Simulation summary

| crystal | space group | case | expt. | functional | remark | result |
|---|---|---|---|---|---|---|
| ScTiPd6 | P4/mmm | (001) biaxial strain, ε = +1% | - | r²SCAN | doubtful | density of states N(E) averaged over approximately EF ± 0.2 eV 0.462 states/eV per atom |
| α′-CoFe | - | - | ordered moment 2.9 μB (for Fe) | LDA | - | density of states N(E) averaged over approximately EF ± 0.2 eV 0.893 states/eV per atom; Fermi-surface average of vF 3.012 10⁵ m/s; spin polarization ratio near the Fermi energy -70.16 %; highest spin moment of any atom 2.636 μ_B |
| In3GaAs4 | I4/mmm | - | - | LDA | - | density of states N(E) averaged over approximately EF ± 0.2 eV 0.556 states/eV per atom |
| Ti2MnPt2CuMg2 | P-4m2 | - | - | r²SCAN | - | density of states N(E) averaged over approximately EF ± 0.2 eV 0.387 states/eV per atom; GH 75.37 GPa; Hill Young's modulus EH 194.5 GPa; single-crystal elastic constant C11 266.1 GPa; single-crystal elastic constant C12 83.21 GPa; single-crystal elastic constant C13 119.5 GPa |
| NbPtS4 | P2/m | - | - | r²SCAN | - | density of states N(E) averaged over approximately EF ± 0.2 eV 0.582 states/eV per atom |
| Mg2Sc6N | Fm-3m | - | - | PBEsol | - | density of states N(E) averaged over approximately EF ± 0.2 eV 1.130 states/eV per atom; GH 41.74 GPa; Hill Young's modulus EH 103.2 GPa; single-crystal elastic constant C11 96.71 GPa; single-crystal elastic constant C12 49.41 GPa; single-crystal elastic constant C44 61.05 GPa |
| V5MnOs4 | P4/mmm | same cell size and shape as V5MnFe4 | - | HISS | - | density of states N(E) averaged over approximately EF ± 0.2 eV 0.855 states/eV per atom |
| SrN | C2/m | - | - | v2-sregTM | - | density of states N(E) averaged over approximately EF ± 0.2 eV 0.515 states/eV per atom |
| Nb2SnSSe5 | P3m1 | - | - | TASK | - | density of states N(E) averaged over approximately EF ± 0.2 eV 0.490 states/eV per atom |
| Mn3Ga | P63/mmc | under 6 GPa pressure | Mn3Ga (D0_22, I4/mmm) at ambient pressure: ordered moment 3.29 μB (for Mn, 2b site, total magnitude, tilted 21 deg from c-axis, neutron diffraction) | PBEsol+SOC | not the ground state | density of states N(E) averaged over approximately EF ± 0.2 eV 1.477 states/eV per atom; highest spin moment of any atom 0.976 μ_B; maximum on-site orbital magnetic moment (absolute value) 0.003 μ_B |
| HfPd8 | I4/mmm | +3% uniaxial strain along [001] | - | r2SCAN-L | - | density of states N(E) averaged over approximately EF ± 0.2 eV 0.948 states/eV per atom |
| Pd2Se3 | R-3m | - | - | SG4 | - | density of states N(E) averaged over approximately EF ± 0.2 eV 0.342 states/eV per atom |